According to LDA, wurtzite AlN with Sc on 25% of the cation sites (stress-free, one quasi-random Al36Sc12N48 cell, uniform polarization reversal through the layered hexagonal structure) has a half the switched polarization along c of 116.6 μC/cm².
According to r2SCAN+rVV10, a 5-layer stack of BN in Ab Bc Ab Ca Ac stacking (sites lettered from the bottom, anions in capitals) (remark: not checked against measurements) has a binding energy per interface between layers of 21.49 meV Å⁻², an electrostatic potential step Δφ across the slab (vacuum above minus below) of -129.2 mV and an out-of-plane 2D polarization (positive upward) of -1.144 pC/m.
At the optB88-vdW//r2SCAN+rVV10 level, the reaction O-H* + Si(OH)(OtBu)3 → O-Si(OH)(OtBu)2* + tBuOH (Si(OH)(OtBu)3 = tris(tert-butoxy)(hydroxy)silane) on a-SiO2 (4.1 OH/nm²) (1.45 nm² supercell) (remark: r2SCAN+rVV10 missed its lab check on barriers; one patch of a glass that a learned potential made; the slab has a lower form) shows a reaction barrier from the adsorbed state of 1.48 eV and a ΔETS (vs. separated reactants) of -0.39 eV.
According to rev-vdW-DF2, dissociation of adsorbed C2H6 into 2 adsorbed CH3 on Ru(0001) has a r‡(C–C), breaking bond of 1.86 Å, a ν‡ (magnitude of the imaginary frequency, fixed slab) of 659 cm^-1, a net Bader charge of the adsorbate at the transition state of -0.13 e and a change in forward activation energy on including zero-point energy of -0.19 eV.
At the HSE06 level, the O2 interstitial in amorphous In-Zn oxide with a cation ratio of In:Zn = 1:5 (at a site beside a void where it rests at charge 0 as a triplet O2 molecule, with O bonded to Zn at 2.27 Å, and O bonded to Zn at 2.34 Å, Zn at 2.50 Å) (remark: a learned potential made the glass; not checked against measurements, and a related check on crystals missed; one site in one model) shows a (0/2-) transition level below the conduction band of 0.76 eV, a (0/-) acceptor level below the conduction band of 1.27 eV and a (-/2-) double acceptor level below the conduction band of 0.25 eV.
At the r2SCAN level, an O atom (bonded to 2 In and 1 Ga; 3.71 Å from the defect) at interstitial H (charge +1; as a hydroxyl; nearest metals Ga at 2.4 Å, In at 2.7 Å, Ga at 2.8 Å, Ga at 3.0 Å and In at 3.2 Å) in indium gallium oxide (amorphous, 2 In per 1 Ga) (remark: not checked against measurements; a learned potential made the glass; without the cell's charged background, about 0.2 eV higher per unit of positive charge; with the core hole its sign may differ) shows an initial-state O 1s core-level binding energy shift relative to the O average in the defect-free film of -0.08 eV and an O 1s binding energy shift without final-state effects, relative to the same atom in the absence of the defect of -0.04 eV.
At the PBE0-D3(BJ)//ωB97X-D3(BJ) level, the gas-phase reaction Si(CH3)3(N(CH3)2) + Si(O)(OSiH3)2 → Si(CH3)3(OSi(OSiH3)2(N(CH3)2)) (second reactant: a molecular model of a silanone, which is an Si=O; surface modeled: silica) (remark: not checked against measurements) shows a heat of reaction ΔH at 298 K of -335.8 kJ mol⁻¹.
According to PBEsol, indium monoarsenide (InAs) in No. 216 (tensile loading in the [100] direction, uniaxial stress state) has a σ_true at 1% tensile strain of 0.47 GPa, a σ_true at 2.5% tensile strain of 1.24 GPa, a σ_true at 5% tensile strain of 2.59 GPa, a σ_true at 7.5% tensile strain of 4.04 GPa, a σ_true at 10% tensile strain of 5.51 GPa and a σ_true at 12.5% tensile strain of 7.00 GPa.
At the scalar-relativistic Hartree-Fock level, a free pair of neutral silicon and arsenic atoms (lowest-energy electronic solution found, vs. two non-interacting atoms) (remark: not checked against measurements) shows an interatomic potential energy U(r) at r = 0.5 Å of 934.3 eV, an interatomic potential energy U(r) at r = 0.6 Å of 535.9 eV, an interatomic potential energy U(r) at r = 0.7 Å of 306.7 eV, an interatomic potential energy U(r) at r = 0.8 Å of 184.5 eV, an interatomic potential energy U(r) at r = 0.9 Å of 117.1 eV and an interatomic potential energy U(r) at r = 1 Å of 77.40 eV.
According to PBEsol, anatase TiO2 with 1 Sn for Ti in 8 formula units (stress-free, space group P-42m, the ideal anatase cell's axes a ≤ b, single domain at 0 K and fixed strain) (remark: the same calculation in r2SCAN+rVV10 missed its lab check) has an effective dielectric constant along the b axis over a ±1 MV/cm field range of 60.0, an induced dipole moment per unit volume along b in a 1 MV/cm field of 5.22 μC/cm² and a Wst (1 MV/cm, E ∥ b) of 2.56 J/cm³.
According to r2SCAN+rVV10, the reaction HCl(g) → Cl(surface) + 1/2 H2(g) on clean W(110) surface after uptake of 1.2 Cl atoms/nm² (0.85 nm² surface cell) (remark: this method missed its lab check) has a mean differential reaction energy over the range from zero to this coverage of -2.13 eV.
According to r2SCAN, an O atom (bonded to 3 In and 1 Zn at 2.14 to 2.20 Å) in amorphous In-Ga-Zn oxide (In:Ga:Zn = 3:1:2) (defect-free, quenched sample 6) (remark: such values missed their lab check; a learned potential made the glass) has a ¹⁷O C_Q of -1.43 MHz and an EFG asymmetry parameter η of 0.56.